DFT results

Crystal	System	Functional	Remark	Result
Si(100) 2×1 with both atoms of every dimer bearing one H	etch step Cl2(g) → Cl (held as an anion, near the surface but with no covalent bond to it) + Cl (on a further Si and a further Si), with the surface's Si-Si parted (the first reaction of Cl2 near the Si-Si back bond of (*Si)2SiCl2; once the site has reacted with 1 HCl), 1.18 nm² surface cell	RPBE//r2SCAN+rVV10	not checked against measurements	adsorption energy of the unreacted molecule (negative = exothermic) 0.15 eV; energy change from the separated reactants to the product -0.25 eV
Si2Cl6 adsorbed on Ni/Si-terminated NiSi(111)	-	rev-vdW-DF2	-	ΔZPE of adsorption 0.02 eV; q$_{Bader}$(ads) -0.07 e; ΔWF on adsorption, 1.16 nm² per adsorbate -0.15 eV; top harmonic vibrational frequency of the adsorbed species 583 cm^-1
single boron solute atom on a substitutional site 3.0 Å below the (10-10) surface of ruthenium	-	BEEF-vdW on rescaled rev-vdW-DF2 geometries	the same calculation in rev-vdW-DF2 missed its lab check on pure metals	substitutional impurity formation energy (μ_B set by gaseous BH$_{3}$ minus 3/2 H$_{2}$, μ_Ru by bulk solid Ru) 1.11 eV; segregation energy relative to the equivalent site 4.6 Å below the surface (negative if this site is favored) 0.02 eV
B1 magnesium monoxide	gallium-on-magnesium substitution, charge -1, atom: Mg with 6 O at 1.95 to 2.12 Å, 4.3 Å from the defect	r2SCAN ΔSCF	such values missed their lab check, which had only other elements; the frozen core may make Mg's shifts 10 to 20% too large	Mg 2p core-level binding energy shift from the defect-free crystal -0.75 eV; initial-state Mg 2p binding-energy shift with respect to the pristine crystal -0.63 eV; core-hole screening component of the magnesium 2p XPS chemical shift vs. the defect-free crystal -0.12 eV
SiH$_{2}$F* on Co/Si-terminated CoSi(100)	-	rev-vdW-DF2	-	shortest adsorbate-to-substrate Si–Co bond distance 2.25 Å; shortest Si(adsorbate)–Si(surface) bond length 2.77 Å; shortest adsorbate-to-substrate H–Co bond distance 1.57 Å; length of the F–Si bond in the adsorbed state 1.63 Å; longest Si-H bond length in the adsorbate 1.76 Å
bare Mo(110) vs. amorphous Si$_{3}$N$_{4}$, NH$_{2}$ and NH densities 4.3 and 4.3 nm⁻²	initial uptake of Mo(CO)6 after the inhibitor aniline (100 Pa; a full layer wherever it stays), precursor partial pressure 10 Pa	transition-state theory on optB88-vdW//r2SCAN+rVV10 (no better than guessing on published processes)	r2SCAN+rVV10 missed its lab check on sticking probabilities; first steps on ideal surfaces, not a film's selectivity; one patch of a glass that a learned potential made; the slab has a lower form; this approach missed its lab check on selectivity; uptake on Mo(110) may be too low	log10 of the uptake rate ratio of Mo(110) to Si$_{3}$N$_{4}$ at 150 °C -7.6; log10 of the uptake rate ratio of Mo(110) to Si$_{3}$N$_{4}$ at 250 °C -6.7; log10 of the uptake rate ratio of Mo(110) to Si$_{3}$N$_{4}$ at 350 °C -6.3
gas-phase reaction YCl2(OSiMe3) → YCl2 + OSiMe3	-	ωB97M-V//PBE0-D3(BJ)	not checked against measurements	bond dissociation energy at 298 K (as an enthalpy) 564.7 kJ/mol; free energy change ΔG for the reaction at 298 K, 1 bar 517 kJ/mol; free energy change ΔG for the reaction at 500 K, 1 bar 481 kJ/mol; free energy change ΔG for the reaction at 700 K, 1 bar 445 kJ/mol
amorphous In-Ga-Zn-O (In:Ga:Zn = 3:1:2)	Ga atom (neighbours O at 1.78, 1.86 and 1.88 Å; nearest metal Zn at 2.68 Å; 1.92 Å from the defect) with the most spin in its sphere at an O vacancy (charge +1; the missing O was bonded to 1 In, 1 Ga and 2 Zn; nearest metals Ga at 1.9 Å, Zn at 2.0 Å, Zn at 2.4 Å, In at 2.6 Å and In at 3.4 Å)	DFT-r2SCAN	a learned potential made the glass; this form is never the stable one in HSE06	local s spin magnetization inside the PAW sphere 0.046 electrons; p-projected spin density integrated over the atomic PAW sphere 0.071 electrons; l = 2 spin population in the atom's PAW augmentation sphere 0.020 electrons